{"formula": "V_O–2H complex near the interface of a-HfO₂ on a-InGa₃Zn₂O₈", "case": "in the amorphous InGa₃Zn₂O₈, 1.4 Å away from interface 1", "xc": "r²SCAN", "remark": "one site in one model; shallow levels aren't counted; the passivant doesn't stay bonded at the defect; includes a wider rearrangement of the stack", "stable charge across the gap of amorphous InGa3Zn2O8 [e]": 4}